MoOI3 adsorbed on Mo(110) precovered with 8.0 O per nm², 1.12 nm² cell by RPBE//rev-vdW-DF2 (remark: the same calculation in rev-vdW-DF2 missed its lab check on clean surfaces; the layer rearranges into a higher form than its reference, and a lower one may exist; an adsorbed state may be short-lived) => coverage-induced change in adsorption energy from the clean surface (positive if weaker) 2.64 eV